Crystal & Symmetry & Theory & Remark & Result \\
\hline
Zr3BC3 & P4/mmm & HISS & without LO-TO splitting & highest optical phonon frequency at Γ 1307 cm⁻¹ \\
Ag1 Ga1 Sr1 Zn2 & Imm2, no. 44 & hybrid DFT (HSE06) & doubtful: it includes the strain energy of another functional's geometry & heat of formation -0.25 eV atom⁻¹ \\